{"formula": "isolated Ga adatom on Al(100)", "xc": "r2SCAN+rVV10", "minimum adatom–Al distance at the TS of the lowest-barrier hop [Å]": 2.68, "zTS − z_top(clean) for the lowest-barrier hop [Å]": 2.19, "magnitude of the Hirshfeld atomic spin population N↑ − N↓ of the adatom at the easiest hop's saddle point [μ_B]": 0.00}